Simulation summary

## wurtzite GaN, Fe–Be defect pair (FeGa–BeGa), charge -1, spin 5/2, about C1 symmetry, nucleus: Ga with 4 N at 1.93 to 1.96 Å, 3.22 Å from the atom with the most spin
PBEsol on HSE06 geometries results
⁶⁹Ga quadrupole coupling constant: -2.76 MHz
atomic spin population (Voronoi partitioning): 0.014 electrons